DFT results

At the HSE06 hybrid DFT level, monoclinic FeIr₃ (space group P2/m) shows a density of states within about 0.4 eV of the Fermi level of 0.537 states/eV per atom and a largest spin moment on one atom of 3.635 μB. According to DFT-LDA, tetragonal RuTa₃ (space group P4/mmm) has a density of states within about 0.4 eV of the Fermi level of 0.563 states/eV per atom. According to PBEsol+D3(BJ), trigonal AsGa₃N₂ (space group P3m1) (+2% (101̄0) biaxial strain, out-of-plane dimension fixed) has a density of states within about 0.4 eV of the Fermi level of 0.112 states/eV per atom. According to HISS, orthorhombic GaGeInTe₃ (space group Fmm2) has a density of states within about 0.4 eV of the Fermi level of 0.266 states/eV per atom. According to HSE06 hybrid DFT, orthorhombic CNTi₄ (space group Cmmm) has a density of states within about 0.4 eV of the Fermi level of 0.395 states/eV per atom and a highest zone-centre vibration of the computed cell of 715.9 cm⁻¹. At the DFT (PBEsol) level, tetragonal Ba₃S₆Ti₂ (space group I4/mmm) shows a density of states within about 0.4 eV of the Fermi level of 0.622 states/eV per atom, a spin polarisation near the Fermi level of 8.29 % and a largest spin moment on one atom of 0.097 μB. At the r2SCAN meta-GGA level, orthorhombic Cu₃Hf₃MoTi₃W₂ (space group Imm2) shows a density of states within about 0.4 eV of the Fermi level of 0.705 states/eV per atom, a highest zone-centre vibration of the computed cell of 250.4 cm⁻¹ and an energy of mixing from HfTiMoCu and HfTiWCu in the F-43m structure of -1.13 meV/atom. According to DFT (PBEsol), In3Ti3AlAs7 (space group R3m) (remark: doubtful) has a density of states within about 0.4 eV of the Fermi level of 0.605 states/eV per atom and a largest spin moment on one atom of 0.956 μB. According to rSCAN, orthorhombic Ge₂SiSn (space group Pmm2) has a density of states within about 0.4 eV of the Fermi level of 0.035 states/eV per atom. At the HSE06 hybrid DFT level, tetragonal CdSc₂Zn (space group P4/mmm) shows a density of states within about 0.4 eV of the Fermi level of 0.552 states/eV per atom. At the DFT (PBEsol) level, In4Al3N2Sb5 (space group R3m) shows a density of states within about 0.4 eV of the Fermi level of 0.240 states/eV per atom. At the DFT-LDA level, hexagonal Mo₂PtS₈W (space group P6̄m2) shows a density of states within about 0.4 eV of the Fermi level of 0.258 states/eV per atom.